Computed values

1. hydroxylated α-cristobalite SiO2(101) (single silanols, 4.9 OH/nm²), gain peak (mostly the C-O stretch of CO bonded to Ru; the lower in wavenumber of 2 such) in the infrared difference spectrum (after less before, reacting groups only, field normal to the surface, 20 cm-1 line width) of the step O-Ru(C5H5)(CO)2* + H2O → O-Ru(OH)(CO)2* + CpH (earlier: RuCpEt(CO)2 binds at O-H and loses Et as C2H6), simulation cell of 1.6 nm²: r²SCAN+rVV10 (remark: such values missed their lab check in r2SCAN+rVV10; the product may have lower forms) vibrational frequency in the harmonic approximation 2070 1/cm
2. bare β-Si3N4(0001), band of the N-C stretch of CH2 bonded to C and N (mixed with the rock of CH3 bonded to C; the 2nd highest in wavenumber of 4 such; one mode per cell) at the reacting site after the step Hf(NEtMe)4 → Hf(NEtMe)3* + NEtMe*, 1.5 nm² cell: rev-vdW-DF2 (remark: such values missed their lab check in r2SCAN+rVV10; the product may have lower forms) vibrational frequency in the harmonic approximation 1003 1/cm
3. 4H-SiC(0001), with one H on each top Si atom, band of the antisymmetric N-C stretch of CH3 bonded to N (mixed with the rock of CH3 bonded to N; 2 modes per cell) at the reacting site after the step Si-H* + Hf(NMe2)4 → Si-Hf(NMe2)3* + HNMe2, 1.0 nm² cell: GGA-PBEsol (remark: the product may have lower forms) intensity-weighted centroid of the harmonic frequencies 1167 1/cm
4. alpha-Al2O3 (R-3c), C on Al's site next to Mg on Al's site, charge -1, C1 symmetry, local vibrational mode: the highest of 2, mainly a stretch of O-C: r²SCAN (remark: its lab check passed, but had no case like this) vibrational frequency in the harmonic approximation 1130 1/cm, harmonic frequency with ¹³C substituted for ¹²C at the defect C atom 1099 1/cm, ω_harm (¹⁶O→¹⁸O, one O at 1.37 Å from defect C) 1118 1/cm
5. Ir(111) with a (2×2) O adlayer at quarter-monolayer coverage in fcc hollows, band of the antisymmetric Ir-O stretch of O bonded to two Ir and Ru (one mode per cell) at the reacting site after the step RuCp2 → Ru(C5H5)* + C5H5*, simulation cell of 1.0 nm²: rev-vdW-DF2 (remark: such values missed their lab check in r2SCAN+rVV10; the product may have lower forms) vibrational frequency in the harmonic approximation 289 1/cm
6. adsorbate-free Ru(0001), band of the umbrella of CH3 bonded to C (mixed with the antisymmetric deformation of CH3 bonded to C; 5 modes per cell) at the reacting site after the step Cu(acac)2 → Cu(acac)* + acac*, simulation cell of 1.0 nm²: r²SCAN+rVV10 (remark: such values missed their lab check in r2SCAN+rVV10; the product may have lower forms) intensity-weighted centroid of the harmonic frequencies 1373 1/cm, harmonic band position after H → D exchange 1062 1/cm
7. amorphous InGaZnO4 with 6.9 OH per nm², band of the O-H stretch of hydrogen-bonded OH bonded to Ga and In (one mode per cell) at the reacting site before the step O-H* + MoO2Cl2 → O-MoO2Cl* + HCl, 1.2 nm² cell: GGA-PBEsol (remark: such values missed their lab check in r2SCAN+rVV10; one small patch, and a learned potential made the glass) vibrational frequency in the harmonic approximation 3112 1/cm
8. wurtzite aluminium nitride, boron–vacancy defect pair (B_Al–V_N), charge -1, C1 symmetry, local vibrational mode: the only one, mostly of atoms other than the defect's B, in a phonon gap: RPBE at r²SCAN's lattice (remark: its lab check passed, but had no case like this) vibrational frequency in the harmonic approximation 590 1/cm
9. GaN(10-10) slab with a single H adsorbed on every top-layer N and a single NH2 on every top-layer Ga, band of the Ga-N stretch of NH2 bonded to Ga and Hf (mixed with the Ga-N stretch of NH bonded to Ga and Hf; Hf-N stretch of NH bonded to Ga and Hf; one mode per cell) at the reacting site after the step N-H* + HfCl4 → N-HfCl3* + HCl, simulation cell of 1.0 nm²: r²SCAN+rVV10 (remark: the product may have lower forms) vibrational frequency in the harmonic approximation 527 1/cm, harmonic band position after H → D exchange 510 1/cm
10. hydroxylated monoclinic HfO2(-111) slab carrying 2.3 bridging and 2.3 terminal OH groups per square nanometer, gain peak (mostly the O-H stretch of hydrogen-bonded OH bonded to two Hf; the higher in wavenumber of 2 such) in the infrared difference spectrum (after less before, reacting groups only, field normal to the surface, 20 cm-1 line width) of the step O-H* + MoF6 → O-MoF5* + HF, simulation cell of 1.3 nm²: r²SCAN+rVV10 (remark: such values missed their lab check in r2SCAN+rVV10; other bonds also changed, which the equation doesn't show; the product may have lower forms) vibrational frequency in the harmonic approximation 3748 1/cm
11. Si(100)-(2×1) with the dangling bond of each dimer atom saturated by H, band of the umbrella of CH3 bonded to C (mixed with the wag of CH2 bonded to C and N; 7 modes per cell) at the reacting site after the step Si-H* + Hf(NEt2)4 → Si-Hf(NEt2)3* + HNEt2, simulation cell of 1.2 nm²: GGA-PBEsol (remark: the product may have lower forms) intensity-weighted centroid of the harmonic frequencies 1323 1/cm
12. adsorbate-free Mo(110), band of the umbrella of CH3 bonded to Al and Mo (one mode per cell) at the reacting site after the step AlMe3 → AlMe2* + Me*, simulation cell of 1.1 nm²: r²SCAN+rVV10 (remark: such values missed their lab check in r2SCAN+rVV10; the product may have lower forms) vibrational frequency in the harmonic approximation 1223 1/cm, harmonic band position after H → D exchange 923 1/cm
13. diamond (carbon), germanium–carbon defect pair (Ge_C–C_i), charge -1, Cs symmetry, local vibrational mode: the 3rd highest of 5 found about its light atoms, mostly of atoms other than the defect's C: RPBE at r²SCAN's lattice (remark: the defect has a further local mode, which wasn't calculated) vibrational frequency in the harmonic approximation 1448 1/cm
14. rhombohedral lanthanum aluminum oxide (R-3c, #167), nitrogen–strontium defect pair (N_O–Sr_La), charge +2, C1 symmetry, further mode above the host's phonon bands: the 2nd highest of 3, largest on an O with 2 Al and 3 La as neighbours: r²SCAN vibrational frequency in the harmonic approximation 856 1/cm